[GW (G0W0 from PBE)] PtTeBr2 (#11): computed min. direct gap = 2.151 eV
[rMGGAC] Ga3AlP2Sb2 (#156), keeping the Ga3AlAs2Sb2 lattice: computed min. direct gap = 0.529 eV
[hybrid DFT (HSE06)] As2Te5 (Fdd2): computed min. direct gap = 1.302 eV, harmonic mean of the directional hole effective masses = 0.338 m0
[hybrid DFT (HSE06)] Bi2Si2O7 (#12), pressure: 12 GPa: computed min. direct gap = 4.121 eV